Simulation summary

We ran ωB97X-D3(BJ) on gaseous InCl3(thf) (name: trichloro(tetrahydrofuran)indium) and found that its widest Cl–In–O angle is 100 degrees.